DFT results

[r²SCAN+U] triclinic BaFe2(PO4)2 in P1, at T = 600 K: lattice contribution to the thermal conductivity along a within one grain of size 100 nm = 1.8 W/mK, single-grain lattice thermal conductivity κ_l (b axis, 100 nm grain) = 1.9 W/mK, lattice thermal conductivity along the c axis within a single 100 nm grain = 1.1 W/mK
[r2SCAN meta-GGA] orthorhombic NaEuAsS4 in Ama2, at T = 300 K: lattice contribution to the thermal conductivity along a within one grain of size 100 nm = 0.44 W/mK, single-grain lattice thermal conductivity κ_l (b axis, 100 nm grain) = 0.54 W/mK, lattice thermal conductivity along the c axis within a single 100 nm grain = 0.48 W/mK